Simulation summary

- amorphous HfO<sub>2</sub> with 6.7 OH/nm², reaction O-H* + HfCp(OMe)3 → O-Hf(C5H5)(OMe)2* + MeOH (HfCp(OMe)3 = (cyclopentadienyl)trimethoxohafnium) at a full inhibitor layer of aniline (bound by aniline + OH* → C6H6N* + H2O; 4.2 per nm²), at a gas pressure of 10 Pa, in a 1.19 nm² simulation cell: transition-state theory on r2SCAN+rVV10 (remark: not checked against measurements; a surface atom is drawn up, over an unknown barrier; an unconfirmed saddle; one patch of a glass that a learned potential made; with estimated vibrations) log10 of the net turnover frequency in s⁻¹ at 150 °C, neglecting competing reactions -26.0, log10 of the net turnover frequency in s⁻¹ at 250 °C, neglecting competing reactions -22.4, log10 of the net turnover frequency in s⁻¹ at 350 °C, neglecting competing reactions -19.9
- pristine W-terminated WC(0001) surface, reaction HfCl4 → HfCl3* + Cl* at a full inhibitor layer of (dimethylamino)trimethylsilane (bound by SiMe3(NMe2) → SiC4H12N* + CH3*; 1.1 per nm²), at a gas pressure of 10 Pa, in a 0.88 nm² simulation cell: transition-state theory on r2SCAN+rVV10 (remark: not checked against measurements; the product can fall back, so it assumes a further step that takes 1 s; with estimated vibrations) log10 of the net turnover frequency in s⁻¹ at 150 °C, neglecting competing reactions -0.4, log10 of the net turnover frequency in s⁻¹ at 250 °C, neglecting competing reactions -0.4, log10 of the net turnover frequency in s⁻¹ at 350 °C, neglecting competing reactions -0.4
- bare Cu(110), reaction [C6H5N]H* + Hf(NMe2)4 → [C6H5N]Hf(NMe2)3* + HNMe2 (Hf(NMe2)4 = tetrakis(dimethylamido)hafnium) at a full inhibitor layer of aniline (bound by aniline → C6H6N* + ½ H2; 3.7 per nm²), 1.08 nm² cell, gas at 10 Pa: transition-state theory on r2SCAN+rVV10 (remark: not checked against measurements; a lower path may exist; an unconfirmed saddle; the separated products may be too high; with estimated vibrations) log10 of the net turnover frequency in s⁻¹ at 150 °C, neglecting competing reactions -19.5, log10 of the net turnover frequency in s⁻¹ at 250 °C, neglecting competing reactions -16.8, log10 of the net turnover frequency in s⁻¹ at 350 °C, neglecting competing reactions -14.9
- bare TiN(100) surface, reaction Mo(CO)6 → Mo(CO)5* + CO* at a full inhibitor layer of butanethiol (bound by BuSH → C4H9S* + ½ H2; 5.6 per nm²), less one molecule per cell,, at a gas pressure of 10 Pa, in a 1.78 nm² simulation cell: transition-state theory on r2SCAN+rVV10 (remark: not checked against measurements; a structure isn't fully relaxed; from a constrained structure, not a true saddle; other bonds change too; the product can fall back, so it assumes a further step that takes 1 s; the reference layer relaxed to a lower form; with estimated vibrations) log10 of the net turnover frequency in s⁻¹ at 150 °C, neglecting competing reactions -28.5, log10 of the net turnover frequency in s⁻¹ at 250 °C, neglecting competing reactions -24.9, log10 of the net turnover frequency in s⁻¹ at 350 °C, neglecting competing reactions -23.4
- Si<sub>0.5</sub>Ge<sub>0.5</sub>(100) terminated with OH on the Si atom and H on the Ge atom of every dimer, on alternate sides of the row, reaction Ge-H* + MoCl5 → Ge-MoCl4* + HCl at a full inhibitor layer of (dimethylamino)trimethylsilane (bound by SiMe3(NMe2) + H* → SiC3H9* + C2H7N; 3.3 per nm²), less one molecule per cell,, at a gas pressure of 10 Pa, in a 1.22 nm² simulation cell: transition-state theory on optB88-vdW//r2SCAN+rVV10 (remark: not checked against measurements; an electron may have moved between the precursor and the surface; from a constrained structure, not a true saddle; one random arrangement of the alloy; with estimated vibrations) log10 of the net turnover frequency in s⁻¹ at 250 °C, neglecting competing reactions -6.3, log10 of the net turnover frequency in s⁻¹ at 400 °C, neglecting competing reactions -4.9, log10 of the net turnover frequency in s⁻¹ at 550 °C, neglecting competing reactions -4.0
- a-MoO<sub>3</sub> surface (4.1 OH nm⁻²) representing the native oxide of molybdenum, reaction O-H* + Ru(EtCp)2 → O-Ru(EtCp)* + EtCpH (Ru(EtCp)2 = bis(ethylcyclopentadienyl)ruthenium) at a full inhibitor layer of butanethiol (bound by BuSH + OH* → C4H9S* + H2O; 4.1 per nm²), less one molecule per cell,, at a gas pressure of 10 Pa, in a 1.46 nm² simulation cell: transition-state theory on HSE06-D3(BJ)//r2SCAN+rVV10 (remark: not checked against measurements; a spectator ligand has slipped on or left its metal; from a constrained structure, not a true saddle; its electronic state is in doubt; one patch of a glass that a learned potential made; other bonds change too; with estimated vibrations) log10 of the net turnover frequency in s⁻¹ at 150 °C, neglecting competing reactions -18.2, log10 of the net turnover frequency in s⁻¹ at 250 °C, neglecting competing reactions -15.0, log10 of the net turnover frequency in s⁻¹ at 350 °C, neglecting competing reactions -12.7
- bare Mo(110), reaction Ru(acac)2(CO)2 → C12H13O6Ru* + H* (by C-H scission; Ru(acac)2(CO)2 = bis(acetylacetonato)dicarbonylruthenium), 1.54 nm² cell, gas at 10 Pa: transition-state theory on rev-vdW-DF2//r2SCAN+rVV10 (remark: this method missed its lab check on sticking probabilities; a lower path may exist; the adsorbed molecule has a nearly broken bond; with estimated vibrations) log10 of the net turnover frequency in s⁻¹ at 150 °C, neglecting competing reactions 4.1, log10 of the net turnover frequency in s⁻¹ at 250 °C, neglecting competing reactions 4.1, log10 of the net turnover frequency in s⁻¹ at 350 °C, neglecting competing reactions 4.0, log10 of the net turnover frequency in s⁻¹ at 450 °C, neglecting competing reactions 4.0
- amorphous Al2O3 with 7.2 OH per nm², reaction SiH3Cl → SiH3* + Cl* (with one of the surface's OH pulled off it and onto the Si in the product's settled form, so that the unit has no bond to the surface), 1.11 nm² cell, gas at 10 Pa: transition-state theory on ωB97M-V//r2SCAN+rVV10 (remark: r2SCAN+rVV10 missed its lab check on sticking probabilities; a lower path may exist; a product has no bond to the surface, and might desorb; includes a surface proton's move; one patch of a glass that a learned potential made; the product can fall back, so it assumes a further step that takes 1 s; the slab has a lower form; with estimated vibrations) log10 of the net turnover frequency in s⁻¹ at 150 °C, neglecting competing reactions -4.2, log10 of the net turnover frequency in s⁻¹ at 250 °C, neglecting competing reactions -4.1, log10 of the net turnover frequency in s⁻¹ at 350 °C, neglecting competing reactions -5.6, log10 of the net turnover frequency in s⁻¹ at 450 °C, neglecting competing reactions -6.7
- AlN(0001), with NH2 on three in four of the top Al atoms and NH3 on the rest, carrying the product of N-H* + Mo(NMe2)4 → N-Mo(NMe2)3* + HNMe2, reaction Mo(NMe2)3* + H2 → MoH(NMe2)2* + HNMe2, at a gas pressure of 10 Pa, in a 1.00 nm² simulation cell: transition-state theory on r2SCAN+rVV10 (remark: not checked against measurements; the polar slab has an unscreened field; the precursor's own reaction is doubtful; the reference surface relaxed to a lower form) log10 of the net turnover frequency in s⁻¹ at 150 °C, neglecting competing reactions -12.0, log10 of the net turnover frequency in s⁻¹ at 250 °C, neglecting competing reactions -9.2, log10 of the net turnover frequency in s⁻¹ at 350 °C, neglecting competing reactions -7.3, log10 of the net turnover frequency in s⁻¹ at 450 °C, neglecting competing reactions -6.0
- Cl-terminated α-cristobalite SiO<sub>2</sub>(101) (4.9 Cl/nm²), reaction MoCl5 → MoCl4(Cl)* + Cl* (in which the surface's Si-Cl bond parts, with what it took from the surface in brackets), at a gas pressure of 10 Pa, in a 1.63 nm² simulation cell: transition-state theory on optB88-vdW//r2SCAN+rVV10 (remark: r2SCAN+rVV10 missed its lab check on sticking probabilities; the product can fall back, so it assumes a further step that takes 1 s) log10 of the net turnover frequency in s⁻¹ at 150 °C, neglecting competing reactions -12.0, log10 of the net turnover frequency in s⁻¹ at 250 °C, neglecting competing reactions -10.0, log10 of the net turnover frequency in s⁻¹ at 350 °C, neglecting competing reactions -9.3, log10 of the net turnover frequency in s⁻¹ at 450 °C, neglecting competing reactions -9.7
- bare W(110), reaction [C6H12BO2]* + HfCl4 → Cl* + [C6H12BO2]HfCl3* at a full inhibitor layer of pinacolborane (bound by HBpin → BC6H12O2* + ½ H2; 2.7 per nm²), 1.48 nm² cell, gas at 10 Pa: transition-state theory on r2SCAN+rVV10 (remark: not checked against measurements; from a constrained structure, not a true saddle; the top may be a constrained point on the way into the layer; with estimated vibrations) log10 of the net turnover frequency in s⁻¹ at 150 °C, neglecting competing reactions -20.4, log10 of the net turnover frequency in s⁻¹ at 250 °C, neglecting competing reactions -16.7, log10 of the net turnover frequency in s⁻¹ at 350 °C, neglecting competing reactions -14.2
- a-Si<sub>3</sub>N<sub>4</sub> slab terminated by NH<sub>2</sub> (4.3 nm⁻²) and NH (4.3 nm⁻²), reaction C11H19O2* + H2O → Hthd + OH* at a full inhibitor layer of 2,2,6,6-tetramethyl-3,5-heptanedione (enol) (bound by Hthd + NH2* → C11H19O2* + NH3; 1.7 per nm²), at a gas pressure of 10 Pa, in a 1.16 nm² simulation cell: transition-state theory on ωB97M-V//r2SCAN+rVV10 (remark: r2SCAN+rVV10 missed its lab check on layers' densities and losses; crowded by its periodic images; its edge-sharing tetrahedra may be unusually reactive; one patch of a glass that a learned potential made; the slab has a lower form) log10 of the net turnover frequency in s⁻¹ at 150 °C, neglecting competing reactions -10.3, log10 of the net turnover frequency in s⁻¹ at 250 °C, neglecting competing reactions -8.4, log10 of the net turnover frequency in s⁻¹ at 350 °C, neglecting competing reactions -7.2, log10 of the net turnover frequency in s⁻¹ at 450 °C, neglecting competing reactions -6.3
- bare Ru(0001) slab, reaction [C2H3O2]* + Ru(acac)3 → acac* + [C2H3O2]Ru(acac)2* (Ru(acac)3 = tris(acetylacetonato)ruthenium) at a full inhibitor layer of acetic acid (bound by AcOH → C2H3O2* + ½ H2; 7.6 per nm²), at a gas pressure of 10 Pa, in a 1.57 nm² simulation cell: transition-state theory on rev-vdW-DF2//r2SCAN+rVV10 (remark: not checked against measurements; a structure isn't fully relaxed; a surface atom is drawn up, over an unknown barrier; from a constrained structure, not a true saddle; its electronic state is in doubt; the final products' energy is unknown; with estimated vibrations) log10 of the net turnover frequency in s⁻¹ at 150 °C, neglecting competing reactions -76.6, log10 of the net turnover frequency in s⁻¹ at 250 °C, neglecting competing reactions -63.3, log10 of the net turnover frequency in s⁻¹ at 350 °C, neglecting competing reactions -54.3
- bare Ta(110), reaction MoCl5 → MoCl4* + Cl* at a full inhibitor layer of aniline (bound by aniline → C6H6N* + ½ H2; 2.4 per nm²), less one molecule per cell,, 1.23 nm² cell, gas at 10 Pa: transition-state theory on r2SCAN+rVV10 (remark: not checked against measurements; the product can fall back, so it assumes a further step that takes 1 s; with estimated vibrations) log10 of the net turnover frequency in s⁻¹ at 250 °C, neglecting competing reactions -1.3, log10 of the net turnover frequency in s⁻¹ at 400 °C, neglecting competing reactions -1.0, log10 of the net turnover frequency in s⁻¹ at 550 °C, neglecting competing reactions -0.8
- clean C54-TiSi<sub>2</sub>(001), reaction Ru(EtCp)(dmpd) → C14H19Ru* + H* (by C-H scission; Ru(EtCp)(dmpd) = (2,4-dimethylpentadienyl)(ethylcyclopentadienyl)ruthenium), at a gas pressure of 10 Pa, in a 1.57 nm² simulation cell: transition-state theory on r2SCAN+rVV10 (remark: this method missed its lab check on sticking probabilities; a higher saddle may lie on the way; other bonds change too; the adsorbed molecule has a nearly broken bond; the slab has a lower form; with estimated vibrations) log10 of the net turnover frequency in s⁻¹ at 150 °C, neglecting competing reactions 3.5, log10 of the net turnover frequency in s⁻¹ at 250 °C, neglecting competing reactions 4.1, log10 of the net turnover frequency in s⁻¹ at 350 °C, neglecting competing reactions 4.1, log10 of the net turnover frequency in s⁻¹ at 450 °C, neglecting competing reactions 4.1